Simulation summary

A-site-ordered perovskite YCu₃Co₄O₁₂ by r2SCAN+U → phonon cut-off frequency ν_max 708 1/cm, highest Γ-point LO phonon wavenumber 708 1/cm, average phonon frequency ⟨ω⟩ 424 1/cm, Debye characteristic temperature from the first moment of the phonon spectrum 813 K, largest phonon DOS gap 86 1/cm, energy of zero-point lattice vibrations 78.9 meV/atom
tetragonal SmRuSi in No. 129 by r2SCAN → phonon cut-off frequency ν_max 359 1/cm, average phonon frequency ⟨ω⟩ 193 1/cm, Debye characteristic temperature from the first moment of the phonon spectrum 370 K, largest phonon DOS gap 79 1/cm, energy of zero-point lattice vibrations 35.8 meV/atom, cV(298 K) 0.245 J/g·K
orthorhombic InTaO₄ in No. 30 by r2SCAN → phonon cut-off frequency ν_max 850 1/cm, average phonon frequency ⟨ω⟩ 363 1/cm, Debye characteristic temperature from the first moment of the phonon spectrum 697 K, largest phonon DOS gap 0 1/cm, energy of zero-point lattice vibrations 67.6 meV/atom, cV(298 K) 0.316 J/g·K
orthorhombic Y₃HfN₄ in No. 65 by r2SCAN → phonon cut-off frequency ν_max 600 1/cm, average phonon frequency ⟨ω⟩ 310 1/cm, Debye characteristic temperature from the first moment of the phonon spectrum 596 K, largest phonon DOS gap 23 1/cm, energy of zero-point lattice vibrations 57.7 meV/atom, cV(298 K) 0.324 J/g·K
tetragonal AgGaSiSe₄ in No. 82 by r2SCAN+rVV10 → phonon cut-off frequency ν_max 434 1/cm, highest Γ-point LO phonon wavenumber 434 1/cm, average phonon frequency ⟨ω⟩ 175 1/cm, Debye characteristic temperature from the first moment of the phonon spectrum 335 K, largest phonon DOS gap 140 1/cm, energy of zero-point lattice vibrations 32.5 meV/atom
triclinic Ag₂F₅ in No. 2 by r2SCAN → phonon cut-off frequency ν_max 602 1/cm, highest Γ-point LO phonon wavenumber 602 1/cm, average phonon frequency ⟨ω⟩ 244 1/cm, Debye characteristic temperature from the first moment of the phonon spectrum 467 K, largest phonon DOS gap 34 1/cm, energy of zero-point lattice vibrations 45.3 meV/atom
rhombohedral CaMgTe₂ in No. 166 by r2SCAN+rVV10 → phonon cut-off frequency ν_max 258 1/cm, highest Γ-point LO phonon wavenumber 258 1/cm, average phonon frequency ⟨ω⟩ 129 1/cm, Debye characteristic temperature from the first moment of the phonon spectrum 247 K, largest phonon DOS gap 19 1/cm, energy of zero-point lattice vibrations 23.9 meV/atom
tetragonal CdIn₂GeN₄ in No. 121 by r2SCAN → phonon cut-off frequency ν_max 725 1/cm, highest Γ-point LO phonon wavenumber 713 1/cm, average phonon frequency ⟨ω⟩ 357 1/cm, Debye characteristic temperature from the first moment of the phonon spectrum 685 K, largest phonon DOS gap 101 1/cm, energy of zero-point lattice vibrations 66.4 meV/atom